monoclinic ZrO2 (P21/c), N on O's site next to Y on Zr's site, charge +1, spin 1/2, on the O site with 3 Zr at a mean 2.09 Å, about C1 symmetry, nucleus: O with 3 Zr at 2.08 to 2.17 Å, 2.63 Å from the atom with the most spin by HSE -> principal ¹⁷O hyperfine value (smallest in size) 0.01 MHz, principal ¹⁷O hyperfine value (middle in size) -0.39 MHz, principal ¹⁷O hyperfine value (largest in size) -14.5 MHz, core-polarization part of the isotropic ¹⁷O hyperfine coupling 3.81 MHz
a-InGaO (In:Ga = 2:1), O atom (bonded to 1 In and 2 Ga; 2.74 Å from the defect) at interstitial H (charge -1; as a hydroxyl; nearest metals In at 2.5 Å, Ga at 2.6 Å, In at 2.6 Å, In at 2.7 Å and In at 3.3 Å) by r²SCAN (remark: not checked against measurements; a learned potential made the glass; metals trap two of the electrons, and in HSE06 such forms are almost never as stable as charge +1; without the cell's charged background, about 0.2 eV higher per unit of positive charge; with the core hole its sign may differ) -> initial-state O 1s binding-energy shift (relative to its element's mean in the defect-free film) 0.38 eV, initial-state O 1s binding-energy shift (relative to the same atom without the defect) -0.13 eV
amorphous multicomponent oxide with In, Ga and Zn cations in a mole ratio of 1:3:6, O atom (bonded to 2 Ga and 1 Zn; 3.24 Å from the defect) at an O vacancy holding one H (charge +1; as H on metal; the missing O was bonded to 1 Ga and 3 Zn; nearest metals Zn at 1.6 Å, Ga at 2.3 Å, Zn at 2.5 Å, Ga at 3.0 Å and Zn at 3.2 Å) by r²SCAN (remark: such values missed their lab check; a learned potential made the glass) -> quadrupole coupling C_Q of ¹⁷O 4.49 MHz, field-gradient asymmetry η 0.61
the reaction W(CO)3* → W(CO)2* + CO* on W(110) by rev-vdW-DF2 (remark: this method puts whole depositions too far uphill) -> reaction energy (each species adsorbed separately) -0.06 eV
a shorted capacitor of polar (Pca21) Hf0.5Zr0.5O2 (111) between Rh(111) electrodes, 6 cation planes thick, ordered alloy, fcc Rh strained to fit the film, abrupt single-domain model, polarization counted from cubic fluorite, with 1/2 O removed and 1/2 F added for each outermost cation at its top interface, at the top electrode by r2SCAN+rVV10 (remark: this method missed its lab check; includes any change in the interface's bonding) -> change in the electron barrier on polarization switching (pointing away from the electrode minus toward it) -0.24 eV, effective screening length -0.031 Å
amorphous multicomponent oxide with In, Ga and Zn cations in a mole ratio of 1:2:1, Zn atom (neighbours O at 2.04, 2.04, 2.04 and 2.39 Å; H at 1.64 Å; nearest metal Ga at 2.92 Å; 1.64 Å from the defect) at an O vacancy holding one H (charge -1; as H on metal; the missing O was bonded to 1 In, 1 Ga and 1 Zn; nearest metals Ga at 1.6 Å, Zn at 1.7 Å, In at 2.5 Å, Zn at 3.2 Å and Ga at 3.2 Å) by LAK ΔSCF on r2SCAN geometries (remark: not checked against measurements; a learned potential made the glass; metals trap two of the electrons, and in HSE06 such forms are almost never as stable as charge +1; without the cell's charged background, about 0.2 eV higher per unit of positive charge) -> core-level Zn 2p binding-energy shift (relative to its element's mean in the defect-free film) 0.13 eV
initially clean Cu(110) with 16.7 Cl atoms added per nm², recoil ejection of Cu from the surface, outward normal recoil of Cu (2 Cu-Cu, 4 Cu-Cl surface bonds, depth 1.65 Å below the top atom), cell area 0.72 nm², 0 K by PBEsol on r2SCAN geometries (remark: the same calculation in r2SCAN missed its lab check on differences between elements' cohesive energies) -> frozen-atom removal energy (to take neutral Cu far away with every atom frozen) 4.52 eV
reaction Ni(tmeda)Cl2* → NiCl2* + tmeda* on Ni/Si-terminated NiSi(010) (axes b < a < c), tmeda: tetramethylethylenediamine by optB88-vdW//rev-vdW-DF2 (remark: the same calculation in rev-vdW-DF2 missed its lab check; the surface itself rearranges; it probably has a faster way to split; further bonds break past the saddle) -> activation barrier from the adsorbed reactant 1.07 eV, energy of the transition state relative to the gas-phase reactant -1.98 eV